First-principles data

With DD-RSH-CAM, we obtain for Rh at the Cd position in ordered Mg0.75Cd0.25Te (space group P-43m) (an ordered alloy) a ZPL energy for hole capture by the -1 charge state of 2.00 eV, a relaxation energy for hole capture in charge state -1 of 0.31 eV, a ⟨ħω⟩ (h⁺ capture, initial q = -1) of 23 meV, a lower-bound Huang-Rhys factor for capture of a hole by the defect with charge -1 of 13.9, a classical NMP hole-capture barrier (initial charge state -1) of 2.28 eV and a PL band maximum ħω_max for radiative capture of a VBM hole in charge state -1 of 1.69 eV.
Calculations on Ir at the C position in Si2CN4 (space group Aea2) with r2SCAN with HSE06 band edges yield a zero-phonon line for electron capture in charge state 0 of 3.21 eV, a lattice relaxation energy for electron capture by the 0 charge state of 0.82 eV and an emission linewidth at 300 K for electron capture by the 0 charge state of 0.68 eV.
With DFT-HSE06, we obtain for the Pd interstitial in tetragonal TiPbO3 (space group P4mm) (remark: a lower state may be missing; a charge may not be stable; this method missed its lab check on levels) a ZPL energy for hole capture by the +1 charge state of 2.10 eV, a relaxation energy for hole capture in charge state +1 of 1.16 eV, a ⟨ħω⟩ (h⁺ capture, initial q = +1) of 62 meV, a lower-bound Huang-Rhys factor for capture of a hole by the defect with charge +1 of 18.7, a classical NMP hole-capture barrier (initial charge state +1) of 0.19 eV and a PL band maximum ħω_max for radiative capture of a VBM hole in charge state +1 of 0.94 eV.
With DFT-HSE06, we obtain for Sr at the Zn position in zinc-blende ZnS (space group F-43m) (remark: not converged with the cell's size) a zero-phonon line for electron capture in charge state +1 of 3.22 eV, a lattice relaxation energy for electron capture by the +1 charge state of 0.66 eV, a ⟨ħω⟩ (e⁻ capture, initial q = +1) of 25 meV, a classical NMP barrier (e⁻ capture, initial charge state +1) of 2.48 eV, a free-to-bound emission peak (radiative electron capture, initial q = +1) of 2.56 eV and an emission linewidth at 300 K for electron capture by the +1 charge state of 0.45 eV.
With r2SCAN+rVV10 with HSE06 band edges, we obtain for the Mo interstitial in zinc-blende CdTe (space group F-43m) (remark: a lower state may be missing) a zero-phonon line for electron capture in charge state +2 of 0.93 eV and a lattice relaxation energy for electron capture by the +2 charge state of 0.55 eV.
With r2SCAN with HSE06 band edges, we obtain for Ce on Zr's site in ZrSiO4 (space group I41/amd) (remark: may be too deep; not checked against measurements) a ZPL energy for hole capture by the -1 charge state of 4.09 eV, a relaxation energy for hole capture in charge state -1 of 0.87 eV, a ⟨ħω⟩ (h⁺ capture, initial q = -1) of 88 meV, a lower-bound Huang-Rhys factor for capture of a hole by the defect with charge -1 of 9.9, a classical NMP hole-capture barrier (initial charge state -1) of 2.97 eV and an emission linewidth at 300 K for hole capture by the -1 charge state of 0.67 eV.
With DFT-HSE06, we obtain for K at the Ga position in ordered Ga0.75Al0.25P (space group P-43m) (an ordered alloy) a ZPL energy for hole capture by the -2 charge state of 1.17 eV, a relaxation energy for hole capture in charge state -2 of 0.17 eV, a ⟨ħω⟩ (h⁺ capture, initial q = -2) of 33 meV, a lower-bound Huang-Rhys factor for capture of a hole by the defect with charge -2 of 5.3, a classical NMP hole-capture barrier (initial charge state -2) of 1.46 eV and a PL band maximum ħω_max for radiative capture of a VBM hole in charge state -2 of 1.00 eV.
With DFT-HSE06, we obtain for Ir at the Al position in ordered Ga0.125Al0.875N (space group Cm) (an ordered alloy, on the 4b site with 4 N neighbours at a mean 1.89 Å) a zero-phonon line for electron capture in charge state +1 of 3.04 eV, a lattice relaxation energy for electron capture by the +1 charge state of 0.70 eV, a ⟨ħω⟩ (e⁻ capture, initial q = +1) of 88 meV, a lower limit of the Huang-Rhys parameter for electron capture at q = +1 of 8.0, a classical NMP barrier (e⁻ capture, initial charge state +1) of 1.95 eV and a free-to-bound emission peak (radiative electron capture, initial q = +1) of 2.34 eV.
With DD-RSH-CAM, we obtain for Pd at the B position in BN (space group F-43m) a ZPL energy for hole capture by the -1 charge state of 3.72 eV, a relaxation energy for hole capture in charge state -1 of 0.50 eV, a ⟨ħω⟩ (h⁺ capture, initial q = -1) of 122 meV, a lower-bound Huang-Rhys factor for capture of a hole by the defect with charge -1 of 4.1, a classical NMP hole-capture barrier (initial charge state -1) of 5.20 eV and a PL band maximum ħω_max for radiative capture of a VBM hole in charge state -1 of 3.22 eV.
Calculations on the Fe interstitial in C-type Dy2O3 with r2SCAN with HSE06 band edges (remark: a lower state may be missing) yield a ZPL energy for hole capture by the +1 charge state of 2.86 eV, a relaxation energy for hole capture in charge state +1 of 0.93 eV, a ⟨ħω⟩ (h⁺ capture, initial q = +1) of 50 meV, a lower-bound Huang-Rhys factor for capture of a hole by the defect with charge +1 of 18.5, a classical NMP hole-capture barrier (initial charge state +1) of 1.00 eV and an emission linewidth at 300 K for hole capture by the +1 charge state of 0.59 eV.
With DD-RSH-CAM, we obtain for C at the Al position in ordered Ga0.5Al0.5Sb (space group P-4m2) (an ordered alloy) (remark: this method missed its lab check on levels) a ZPL energy for hole capture by the 0 charge state of 0.64 eV, a relaxation energy for hole capture in charge state 0 of 0.10 eV, a PL band maximum ħω_max for radiative capture of a VBM hole in charge state 0 of 0.55 eV and an emission linewidth at 300 K for hole capture by the 0 charge state of 0.17 eV.
With DFT-HSE06, we obtain for vanadium at the In position in ordered In0.125Al0.875N (space group Cm) (an ordered alloy) (remark: this method missed its lab check on levels) a ZPL energy for hole capture by the 0 charge state of 2.31 eV, a relaxation energy for hole capture in charge state 0 of 0.77 eV, a ⟨ħω⟩ (h⁺ capture, initial q = 0) of 88 meV, a lower-bound Huang-Rhys factor for capture of a hole by the defect with charge 0 of 8.8, a classical NMP hole-capture barrier (initial charge state 0) of 0.76 eV and a PL band maximum ħω_max for radiative capture of a VBM hole in charge state 0 of 1.53 eV.